When an O atom (of a hydroxyl; neighbours Zn at 2.04 Å (which has 4 O), Zn at 2.12 Å (5 O), Zn at 2.34 Å (4 O); H at 0.995 Å; 1.0 Å from the defect) at interstitial H (charge -1; as a hydroxyl; nearest metals Zn at 2.3 Å, Zn at 2.4 Å, Zn at 2.5 Å, Ga at 2.5 Å and Zn at 2.7 Å) in amorphous Ga-Zn mixed oxide with a molar Ga-to-Zn ratio of 1:5 is calculated with HSE06 on r2SCAN geometries (remark: such values missed their lab check; a learned potential made the glass; metals trap two of the electrons, and in HSE06 such forms are almost never as stable as charge +1; includes a lasting rearrangement of the glass; the sign means little, as η is near 1), the nuclear quadrupole coupling constant C_Q of ¹⁷O is -3.54 MHz and the asymmetry parameter η of the electric field gradient tensor is 0.90.